{"formula": "Zn2Nb2Se5", "sg": "C2/m", "xc": "r²SCAN+rVV10", "net magnetic moment [μB/atom]": 0.0}
{"formula": "LaGeO2(PO4)", "sg": "#113", "xc": "r²SCAN+rVV10", "net magnetic moment [μB/atom]": 0.0}
{"formula": "Cr3SiTe3", "sg": "#166", "xc": "r²SCAN", "net magnetic moment [μB/atom]": 0.5}
{"formula": "Fe21Ga7O40", "sg": "#2", "xc": "r²SCAN+U", "net magnetic moment [μB/atom]": 0.6}
{"formula": "MgNi2Bi", "sg": "P3", "xc": "r²SCAN+rVV10", "remark": "the magnetic order is undecided", "net magnetic moment [μB/atom]": 0.2}
{"formula": "Li2B4O7", "sg": "I41cd", "xc": "r²SCAN", "net magnetic moment [μB/atom]": 0.0}
{"formula": "α-As2Te3", "sg": "#12", "xc": "rev-vdW-DF2", "net magnetic moment [μB/atom]": 0.0}
{"formula": "AuBO2", "sg": "#167", "xc": "r²SCAN", "net magnetic moment [μB/atom]": 0.0}
{"formula": "BaCo2NbN3", "sg": "P21/m", "xc": "r²SCAN", "remark": "the magnetic order is undecided", "net magnetic moment [μB/atom]": 0.5}
{"formula": "GaMo3N5", "sg": "#63", "xc": "r²SCAN", "remark": "the magnetic order is undecided", "net magnetic moment [μB/atom]": 0.0}
{"formula": "Co2Ni4B", "sg": "#57", "xc": "r²SCAN", "net magnetic moment [μB/atom]": 0.0}
{"formula": "Ta7Si", "sg": "#127", "xc": "r²SCAN", "net magnetic moment [μB/atom]": 0.0}
{"formula": "Ti6GaGe", "sg": "#225", "xc": "r²SCAN", "remark": "the magnetic order is undecided", "net magnetic moment [μB/atom]": 0.0}
{"formula": "WMn2B2C", "sg": "#65", "xc": "r²SCAN", "net magnetic moment [μB/atom]": 0.0}
{"formula": "CuPdO2", "sg": "#67", "xc": "r²SCAN+U", "net magnetic moment [μB/atom]": 0.0}
{"formula": "NiTh3SiO5", "sg": "#129", "xc": "r²SCAN", "net magnetic moment [μB/atom]": 0.0}